DFT results

cubic BaF2(111) on top of orthorhombic GaO2H(100), coincidence cell 2 by r2SCAN+rVV10 -> ideal work of separation 0.581 J/m2, minimum atom–atom distance between film and substrate 1.73 angstrom, dipole potential step across the interface -1.52 eV
HfNbS [Pnma] by r²SCAN -> formation energy -0.91 eV atom⁻¹
I41md TaP(101) on Fm-3m MgO(100), fit 2 by r2SCAN+rVV10 -> minimum atom–atom distance between film and substrate 2.07 angstrom, dipole potential step across the interface 1.53 eV
tetragonal ZrO2(001)/orthorhombic CsPbBr3(010) heterojunction by r2SCAN+rVV10 with HSE06 band edges -> VBO (ZrO2 relative to CsPbBr3) -2.54 eV, CBO (ZrO2 relative to CsPbBr3) 1.49 eV
Ni(001) on ZrSiO4(100) (zircon structure) by r2SCAN+rVV10 with HSE06 band edges -> E_c − E_F at the interface 2.15 eV
rhombohedral SrSn2As2(0001) on top of tetragonal MgF2(100) by r2SCAN+rVV10 (remark: this method failed a lab check: work of separation) -> ideal work of separation 0.176 J/m2
rhombohedral BaNiF6(10-10) on top of monoclinic LaVO4(001) by r2SCAN+rVV10 -> ideal work of separation 0.817 J/m2, minimum atom–atom distance between film and substrate 2.63 angstrom, dipole potential step across the interface -0.0559 eV
cubic SnTe(100)/cubic Ge(100) heterojunction by r2SCAN+rVV10 with HSE06 band edges -> VBO (SnTe relative to Ge) 0.103 eV, CBO (SnTe relative to Ge) -0.314 eV
P-3m1 La2O2Se(01-11) on Fm-3m LiF(100) by r2SCAN+rVV10 -> ideal work of separation 0.378 J/m2, minimum atom–atom distance between film and substrate 1.99 angstrom, dipole potential step across the interface 0.442 eV
δ-NTa by r²SCAN -> ρ_calc 15.24 g/cc, formation energy ΔE_cp relative to the most competing phases 397 meV atom⁻¹, cohesion energy 7.33 eV atom⁻¹, N(E_F) 0.37 per eV per atom [measured: density = 15.6 g/cm³ (δ, fcc); NTa (hexagonal, P-62m): cohesive energy = 7.8 eV per atom (atomization enthalpy at 298 K, thermochemical cycle)]
cubic LiBr(110)/rhombohedral KNdTe2(10-14) heterojunction by r2SCAN+rVV10 with HSE06 band edges (remark: 4f levels left out) -> VBO (LiBr relative to KNdTe2) -2.74 eV, CBO (LiBr relative to KNdTe2) 1.81 eV
Fm-3m SrS(100) on F-43m CdTe(100) by r2SCAN+rVV10 with HSE06 band edges -> VBO (SrS relative to CdTe) -1.09 eV, CBO (SrS relative to CdTe) 1.04 eV